Computed values

Lu2O2(O2) (space group C2/m) (at 600 K) was studied in DFT (r2SCAN), where its cubic forces at classical thermal displacements percent of harmonic equals 25, its four phonon percent of heat carrying phonons scattering equals 6 and its tunnelling percent of conductivity equals 3. Within DFT (r2SCAN), tetrarooseveltite (bismuth orthoarsenate) (at 300 K) is found to have a frequency below which heat is carried (50%) of 59 cm-1 and a frequency below which heat is carried (90%) of 354 cm-1. monoclinic Cs3InO3 (space group P21/c, no. 14) was studied in r²SCAN+rVV10, where its mean on site force constant (Cs) equals 45 N/m, its mean on site force constant (In) equals 284 N/m and its mean on site force constant (O) equals 114 N/m. NiCO3 (space group R-3c) was studied in r²SCAN+U and HSE06, where its highest polar longitudinal frequency equals 1581 cm-1.